* HfZrCN in P3m1, #156, superlattice with 1/1 periodicity: DFT (LDA) E_form -1.44 eV atom⁻¹
* CuAgIn5Sn in P4mm, #99, superlattice with 1/1 periodicity: DFT-r2SCAN E_form 0.06 eV atom⁻¹